Computed values

With r²SCAN+rVV10, we obtain for MgMoTeO6 (P21212) a theoretical band gap of 3.3 eV. Calculations on rhombohedral Tl$_6$IrO$_{12}$ (R$\bar{3}$) with HSE06 yield a theoretical minimum direct band gap of 0.89 eV. Calculations on orthorhombic V$_2$RuAg (Cmmm) with r²SCAN yield a formation energy from the elements of 0.0 eV/atom. Calculations on monoclinic Ge$_3$SiO$_8$ (C2/m) with r²SCAN yield a D$_{calc}$ of 5.81 g/cm3, a ΔE vs. competing phases of 50 meV/atom and a cohesive energy of the solid of 5.32 eV/atom.